According to optB86b-vdW, NbW2MoSe8 (Pmm2) has a density of electronic states g(E) within roughly 0.4 eV on either side of the Fermi level of 0.269 states/eV per atom.
At the DFT-PBEsol level, rhombohedral LaNi₃ (R3̄m) (remark: doubtful) shows a density of electronic states g(E) within roughly 0.4 eV on either side of the Fermi level of 0.821 states/eV per atom.
At the PW91 level, orthorhombic AgGe₂MgNi₂ (Pmn2₁) (+3.38% [100]/[010] shear strain) shows a density of electronic states g(E) within roughly 0.4 eV on either side of the Fermi level of 0.404 states/eV per atom.
At the DFT-PBE level, monoclinic Ge₄WZr (P2) (+1% (001) biaxial strain) shows a density of electronic states g(E) within roughly 0.4 eV on either side of the Fermi level of 0.365 states/eV per atom, a strain energy of 3.220 meV atom⁻¹ and a mean biaxial stress (tension positive) of 3.141 GPa.
According to DFT-PBEsol, orthorhombic CNi₂SW₂ (Pmn2₁) has a density of electronic states g(E) within roughly 0.4 eV on either side of the Fermi level of 0.550 states/eV per atom.
At the r2SCAN+rVV10 level, cubic Co₃NiSi₈ (Pm3̄m) (remark: doubtful) shows a density of electronic states g(E) within roughly 0.4 eV on either side of the Fermi level of 0.274 states/eV per atom.
According to revPBE, cubic Cr₄MgO₈ (F4̄3m) (remark: doubtful) has a density of electronic states g(E) within roughly 0.4 eV on either side of the Fermi level of 0.510 states/eV per atom and a spin polarization near E_F of 99.97 %.
At the DFT-PBEsol level, monoclinic OSbTa (C2/m) shows a density of electronic states g(E) within roughly 0.4 eV on either side of the Fermi level of 0.485 states/eV per atom.
At the PBE+D3 level, monoclinic Al₈C₃Sn₃ (C2/m) (remark: doubtful: the k-mesh, or the interpolation on it, may be too coarse) shows a density of electronic states g(E) within roughly 0.4 eV on either side of the Fermi level of 0.257 states/eV per atom.
At the DFT-PBEsol level, hexagonal Ga₃Hf₃Ti₂ (P6₃/mcm) (+1.6% (0001) biaxial strain) (remark: doubtful) shows a density of electronic states g(E) within roughly 0.4 eV on either side of the Fermi level of 0.929 states/eV per atom and a spin polarization near E_F of -0.74 %.
At the DFT-PBE level, trigonal CrN₂Ti (P3̄m1) shows a density of electronic states g(E) within roughly 0.4 eV on either side of the Fermi level of 0.529 states/eV per atom, a spin polarization near E_F of 30.00 % and a max. atomic spin moment m_s of 2.431 Bohr magnetons.
At the DFT (LDA) level, HfCo6Ge6 (P6/mmm) (+2.4% biaxial strain in the (0001) plane) shows a density of electronic states g(E) within roughly 0.4 eV on either side of the Fermi level of 0.733 states/eV per atom.
According to TPSS, orthorhombic Mo₃ReTe₈ (Pmm2) has a density of electronic states g(E) within roughly 0.4 eV on either side of the Fermi level of 0.235 states/eV per atom.
At the DFT-PBEsol level, Rh5PtB6 (R32) (-0.5% biaxial strain in the (0001) plane) (remark: doubtful) shows a density of electronic states g(E) within roughly 0.4 eV on either side of the Fermi level of 0.236 states/eV per atom.
According to DFT-PBE, CuV2Se4 (Fd-3m) has a density of electronic states g(E) within roughly 0.4 eV on either side of the Fermi level of 0.766 states/eV per atom, a spin polarization near E_F of 85.97 % and a max. atomic spin moment m_s of 1.593 Bohr magnetons.
According to DFT-PBEsol, HfSeTe (P3m1) has a density of electronic states g(E) within roughly 0.4 eV on either side of the Fermi level of 0.180 states/eV per atom.
At the DFT-PBE level, rhombohedral Pd₄Y₃ (R3̄) (at 2 GPa) shows a density of electronic states g(E) within roughly 0.4 eV on either side of the Fermi level of 0.519 states/eV per atom.
At the DFT (LDA) level, monoclinic AsGa₂N (Cm) (-0.5% (001) biaxial strain) shows a density of electronic states g(E) within roughly 0.4 eV on either side of the Fermi level of 0.076 states/eV per atom.
At the DFT-PBEsol level, orthorhombic Mo₂N₃Ru (Cmc2₁) shows a density of electronic states g(E) within roughly 0.4 eV on either side of the Fermi level of 0.518 states/eV per atom.
At the DFT-PBEsol level, orthorhombic Hf₂NbO₈Zr (Pmm2) (ε_biax = +2% in the (001) plane, all other strains zero) (remark: doubtful: the average over energy may be far from the value at the Fermi level itself, and can even change the other way) shows a density of electronic states g(E) within roughly 0.4 eV on either side of the Fermi level of 0.249 states/eV per atom.
At the vdW-DF level, Nb3WNi4Si4 (Pm) shows a density of electronic states g(E) within roughly 0.4 eV on either side of the Fermi level of 0.568 states/eV per atom.
According to DFT-PBE, orthorhombic NbO₈Ti₂V (Pmmm) has a density of electronic states g(E) within roughly 0.4 eV on either side of the Fermi level of 0.419 states/eV per atom, a spin polarization near E_F of 60.04 % and a max. atomic spin moment m_s of 1.091 Bohr magnetons.
At the DFT-PBEsol level, LiFe6SnGe3 (R3m) (-1.6% biaxial strain in the (0001) plane) shows a density of electronic states g(E) within roughly 0.4 eV on either side of the Fermi level of 0.758 states/eV per atom, a spin polarization near E_F of -51.52 %, a max. atomic spin moment m_s of 1.662 Bohr magnetons, a strain energy of 6.360 meV atom⁻¹ and a mean biaxial stress (tension positive) of -5.414 GPa.
According to DFT (r2SCAN), monoclinic Mo₂S₈SnTi (C2/m) has a density of electronic states g(E) within roughly 0.4 eV on either side of the Fermi level of 0.478 states/eV per atom.
According to DFT-PBEsol, O₂V(R) (initially P21/c) has a density of electronic states g(E) within roughly 0.4 eV on either side of the Fermi level of 0.555 states/eV per atom, a spin polarization near E_F of 78.78 % and a max. atomic spin moment m_s of 1.033 Bohr magnetons.
At the DFT (r2SCAN) level, hexagonal Al₃N₈V₃ (P6̄) (uniaxial [11̄00] strain of +1.6%) (remark: doubtful) shows a density of electronic states g(E) within roughly 0.4 eV on either side of the Fermi level of 0.161 states/eV per atom.
According to GFN1-xTB (tight binding), hexagonal C₁₂Na (P6/mmm) has a density of electronic states g(E) within roughly 0.4 eV on either side of the Fermi level of 0.111 states/eV per atom.
At the optB88-vdW level, trigonal MoSe₄Sn (P3̄m1) shows a density of electronic states g(E) within roughly 0.4 eV on either side of the Fermi level of 0.314 states/eV per atom.
At the RPBE level, rhombohedral B₁₃Ge₂ (R3̄m) shows a density of electronic states g(E) within roughly 0.4 eV on either side of the Fermi level of 0.136 states/eV per atom.
At the DFT-PBE level, tetragonal O₈OsSb₂Ta (I4̄) shows a density of electronic states g(E) within roughly 0.4 eV on either side of the Fermi level of 0.238 states/eV per atom, a spin polarization near E_F of -24.54 % and a max. atomic spin moment m_s of 0.440 Bohr magnetons.
According to DFT (LDA), monoclinic Cl₁₀Sc₇ (C2/m) has a density of electronic states g(E) within roughly 0.4 eV on either side of the Fermi level of 0.608 states/eV per atom.
According to rSCAN, rhombohedral Ir₃O₈Ru (R3̄) (+3% (112̄0) biaxial strain) (remark: doubtful) has a density of electronic states g(E) within roughly 0.4 eV on either side of the Fermi level of 0.617 states/eV per atom.